Compound; Space group; System; Method; Result
Ba2ZrSnO6; P4/mmm; +3.6% biaxial strain in the (110) plane, other dimensions held; DFT (PBEsol); average electron effective mass 0.38 m₀
GaTe; Pm-3m, cubic; -; WC; average vF 8.581 10⁵ m/s
Tl2Ga2Se3Te; P3m1; -2.4% uniaxial strain along [11-20]; PBE+D3(BJ); "cell parameter a 4.020 Å; c-axis length 16.45 Å; density 6.690 g cm⁻³; average nearest-neighbor distance ⟨dNN⟩ 2.636 Å; minimum first-shell distance around Tl 2.705 Å; first-shell Tl bond distance (max.) 2.866 Å"
zircon (ZrSiO4); -; [001] axis strained by +1.5%, remaining dimensions unchanged; PET-OMat-S (machine-learned potential); "energy difference ΔE with respect to the unstrained lattice 3.325 meV atom⁻¹; uniaxial tensile stress (negative in compression) 6.214 GPa"